DFT results

r²SCAN gives As1 Cd2 Cu3 O6 [C2/m, monoclinic] a mean distance between the copper site and the 2 closest atoms of 1.830 Å. GGA-PBEsol predicts that Cu1 O2 Pt1 [P2/m, monoclinic] has a mean distance between the copper site and the 2 closest atoms of 1.898 Å. GGA-PBEsol predicts that TlCuCdS2 [P2/c] has a mean distance between the copper site and the 2 closest atoms of 2.124 Å. HSE predicts that Sr2CuAuO4 [C2/m] has a mean distance between the copper site and the 2 closest atoms of 1.857 Å.